[PBEsol] Ag1 Cs1 O1 in Cmcm: min. optical phonon freq. (Γ point) = -18 cm-1, highest Γ-point phonon frequency without LO–TO splitting = 518 cm-1
[r²SCAN+rVV10] As1 Li1 Te2 in R-3m: min. optical phonon freq. (Γ point) = -22 cm-1, highest zone-centre phonon wavenumber with the longitudinal-optical (LO) correction = 299 cm-1